DFT results

crystal  case  theory  remark  electron affinity (from the bulk band edge, mean of both faces) [eV]
vacuum-separated HfO2 (211) slab containing 2 cation planes and constructed from the antipolar orthorhombic structure (space group Pbca)  Miller indices referred to a 10.0 × 5.2 × 5.0 Å cell, clean surface  one-shot HSE06 on r²SCAN+rVV10 orbitals and geometries  not checked against measurements; the k-mesh can miss a band edge  2.12